We ran PBEsol ΔSCF on r²SCAN+rVV10 geometries on a C atom (in a molecule with no bond to the surface; bonded to H and 2 C) of intact adsorbed hexafluoroacetylacetone (enol) on OH-terminated amorphous SiO2 (4.1 OH nm⁻²) (adsorption density 0.69 nm⁻²) (remark: not checked against measurements; one small patch, and a learned potential made the glass; the surface is metastable, as it has a lower form) and found that its ΔBE(C 1s) vs. C bonded to H and 2 C in Hhfac(g) is -0.69 eV.